DFT results

At the r²SCAN level, tetragonal ordered Al0.5Ga0.5Te (P4/mmm, No. 123) shows a volume of 25.0 Å³/atom.